| formula | symmetry | case | experiment | method | remark | result |
|---|---|---|---|---|---|---|
| Na6AsBi | P-6m2 | - | - | PBE | doubtful | G_Hill 10.01 GPa; Hill-averaged Young's modulus 25.65 GPa; elastic stiffness coefficient c11 35.94 GPa; elastic stiffness coefficient c12 18.67 GPa; elastic stiffness coefficient c13 4.81 GPa; elastic stiffness coefficient c33 47.20 GPa |
| intermetallic Co3Pb2 | R-3m | - | - | PET-OMat-S (machine-learned potential) | - | G_Hill 25.96 GPa; Hill-averaged Young's modulus 68.97 GPa; elastic stiffness coefficient c11 115.1 GPa; elastic stiffness coefficient c12 65.67 GPa; elastic stiffness coefficient c13 41.20 GPa; elastic stiffness coefficient c33 89.40 GPa |
| tantalum niobium carbide (TaNbC2) | P-6m2 | - | - | SevenNet-0 (machine-learned potential) | - | G_Hill 50.39 GPa; Hill-averaged Young's modulus 141.2 GPa; Hill-averaged Poisson ratio 0.401 |
| intermetallic Ag4CuNiSn2 | Pm | - | - | PET-OMat-S (machine-learned potential) | - | G_Hill 22.18 GPa; Hill-averaged Young's modulus 61.05 GPa |
| tin lead silicide (SnPbSi6) | P-42m | lattice parameters set to SnGeSi6 values | - | MACE-MPA-0 (machine-learned potential) | - | G_Hill 25.15 GPa; Hill-averaged Young's modulus 69.75 GPa; elastic stiffness coefficient c11 125.7 GPa; elastic stiffness coefficient c12 87.17 GPa; elastic stiffness coefficient c13 91.42 GPa; elastic stiffness coefficient c33 133.5 GPa |
| scandium indium nitride (ScInN2) | P4/mmm | - | - | PET-OMAD-S (machine-learned potential) | - | G_Hill 116.4 GPa; Hill-averaged Young's modulus 287.7 GPa; elastic stiffness coefficient c11 368.7 GPa; elastic stiffness coefficient c12 71.31 GPa; elastic stiffness coefficient c13 116.2 GPa; elastic stiffness coefficient c33 292.1 GPa |
| Eu2STe | P4/mmm | - | - | MACE-MPA-0 (machine-learned potential) | - | G_Hill 26.73 GPa; Hill-averaged Young's modulus 66.12 GPa; elastic stiffness coefficient c11 74.67 GPa; elastic stiffness coefficient c12 34.76 GPa; elastic stiffness coefficient c13 13.56 GPa; elastic stiffness coefficient c33 103.6 GPa |
| Ga3PAsSb | P3m1 | - | - | SevenNet-l3i5 (machine-learned potential) | - | G_Hill 28.49 GPa; Hill-averaged Young's modulus 73.79 GPa; elastic stiffness coefficient c11 103.1 GPa; elastic stiffness coefficient c12 43.50 GPa; elastic stiffness coefficient c13 36.36 GPa; elastic stiffness coefficient c33 102.3 GPa |
| intermetallic WRuIrCo | Pmmm | - | - | MACE-MPA-0 (machine-learned potential) | - | G_Hill 185.4 GPa; Hill-averaged Young's modulus 466.4 GPa; Hill-averaged Poisson ratio 0.258; polycrystalline longitudinal sound velocity 5.901 km s⁻¹; vt (polycrystal) 3.371 km s⁻¹; Debye temperature (elastic) 466.8 K |
| hafnium selenide (HfSe2) | Pa-3 | - | - | LDA | doubtful | G_Hill 33.79 GPa; Hill-averaged Young's modulus 91.48 GPa; Hill-averaged Poisson ratio 0.354; polycrystalline longitudinal sound velocity 4.262 km s⁻¹; vt (polycrystal) 2.028 km s⁻¹; Debye temperature (elastic) 240.0 K |
| RbBiF4 | R-3m | - | - | SevenNet-l3i5 (machine-learned potential) | - | G_Hill 18.38 GPa; Hill-averaged Young's modulus 48.16 GPa; elastic stiffness coefficient c11 73.30 GPa; elastic stiffness coefficient c12 42.85 GPa; elastic stiffness coefficient c13 22.83 GPa; elastic stiffness coefficient c33 62.50 GPa |
| TiMo3N4 | P2/m | - | - | PET-MAD-S 1.6 (machine-learned potential) | - | G_Hill 167.9 GPa; Hill-averaged Young's modulus 416.2 GPa; Hill-averaged Poisson ratio 0.240; polycrystalline longitudinal sound velocity 7.749 km s⁻¹; vt (polycrystal) 4.533 km s⁻¹; Debye temperature (elastic) 695.7 K |
| strontium zirconium tin oxide (Sr2ZrSnO6) | Amm2 | - | - | MACE-MPA-0 (machine-learned potential) | - | G_Hill 53.04 GPa; Hill-averaged Young's modulus 140.6 GPa; Hill-averaged Poisson ratio 0.326; polycrystalline longitudinal sound velocity 6.066 km s⁻¹; vt (polycrystal) 3.086 km s⁻¹; Debye temperature (elastic) 423.7 K |
| zirconium niobium silicide (ZrNb3Si4) | Pm | - | - | PET-MAD-S 1.6 (machine-learned potential) | - | G_Hill 107.9 GPa; Hill-averaged Young's modulus 268.9 GPa; Hill-averaged Poisson ratio 0.245; polycrystalline longitudinal sound velocity 7.100 km s⁻¹; vt (polycrystal) 4.124 km s⁻¹; Debye temperature (elastic) 543.2 K |
| indium copper oxide (InCu7O4) | C2/m | - | - | PBEsol | - | G_Hill 7.10 GPa; Hill-averaged Young's modulus 20.77 GPa; Hill-averaged Poisson ratio 0.462; polycrystalline longitudinal sound velocity 4.000 km s⁻¹; Debye temperature (elastic) 151.1 K |
| Al2AsSb | R3m | - | - | PET-OMAD-S (machine-learned potential) | - | G_Hill 31.23 GPa; Hill-averaged Young's modulus 79.15 GPa; elastic stiffness coefficient c11 102.2 GPa; elastic stiffness coefficient c12 33.68 GPa; elastic stiffness coefficient c13 31.68 GPa; elastic stiffness coefficient c33 111.7 GPa |
| ZrSSe | P3m1 | - | - | PBE+D3(BJ) | - | G_Hill 25.69 GPa; Hill-averaged Young's modulus 62.50 GPa; elastic stiffness coefficient c11 117.2 GPa; elastic stiffness coefficient c12 21.76 GPa; elastic stiffness coefficient c13 10.29 GPa; elastic stiffness coefficient c33 46.69 GPa |
| calcium fluoride (CaF2) | Fm-3m | - | shear modulus 42.5 GPa (fluorite), Young's modulus 110 GPa (295.5 K, Hill average of single-crystal constants), C11 164.6 GPa (fluorspar, single crystal, 298 K), C12 47 GPa (single crystal, 298 K), C44 33.7 GPa (single crystal, 298 K, adiabatic) | PBEsol | - | G_Hill 42.32 GPa; Hill-averaged Young's modulus 109.3 GPa; elastic stiffness coefficient c11 167.6 GPa; elastic stiffness coefficient c12 47.11 GPa; elastic stiffness coefficient c44 33.31 GPa |
| TiO2 | Fd-3m | - | TiO2 (phase not stated): shear modulus 113.54 GPa (single crystal, 298 K), Poisson's ratio 0.28 (polycrystal, 298 K), transverse speed of sound 5.15 km/s (isotropic average), Debye temperature 760 K (limit as T approaches 0 K); TiO2 (rutile, P42/mnm): longitudinal speed of sound 9.2 km/s (single crystal, 298 K, Hill average from single-crystal constants, Brillouin scattering); TiO2 (tetragonal): Young's modulus 283 GPa | r2SCAN | - | G_Hill 18.41 GPa; Hill-averaged Young's modulus 52.01 GPa; Hill-averaged Poisson ratio 0.412; polycrystalline longitudinal sound velocity 8.224 km s⁻¹; vt (polycrystal) 3.176 km s⁻¹; Debye temperature (elastic) 370.6 K |
| Al4SbAs3 | P-43m | - | - | PET-OMAD-S (machine-learned potential) | - | G_Hill 34.18 GPa; Hill-averaged Young's modulus 86.66 GPa; elastic stiffness coefficient c11 92.69 GPa; elastic stiffness coefficient c12 46.88 GPa; elastic stiffness coefficient c44 44.70 GPa; Hill-averaged Poisson ratio 0.268 |
| LuLaCrGa6 | F-43m | - | - | PET-OMat-S (machine-learned potential) | - | G_Hill 16.30 GPa; Hill-averaged Young's modulus 45.70 GPa; elastic stiffness coefficient c11 163.4 GPa; elastic stiffness coefficient c12 34.63 GPa; elastic stiffness coefficient c44 3.09 GPa |
| TlInNP | R3m | - | - | PET-MAD-S 1.6 (machine-learned potential) | - | G_Hill 31.01 GPa; Hill-averaged Young's modulus 82.52 GPa; elastic stiffness coefficient c11 126.5 GPa; elastic stiffness coefficient c12 55.07 GPa; elastic stiffness coefficient c13 52.22 GPa; elastic stiffness coefficient c33 162.1 GPa |
| Ge3As4 | P31c | - | - | SevenNet-l3i5 (machine-learned potential) | - | G_Hill 10.83 GPa; Hill-averaged Young's modulus 29.28 GPa; elastic stiffness coefficient c11 47.56 GPa; elastic stiffness coefficient c12 26.61 GPa; elastic stiffness coefficient c13 22.76 GPa; elastic stiffness coefficient c33 57.71 GPa |
| La2PtPdBi2 | R3m | - | - | PBE | doubtful | G_Hill 32.81 GPa; Hill-averaged Young's modulus 85.64 GPa; elastic stiffness coefficient c11 115.7 GPa; elastic stiffness coefficient c12 49.68 GPa; elastic stiffness coefficient c13 54.36 GPa; elastic stiffness coefficient c33 110.6 GPa |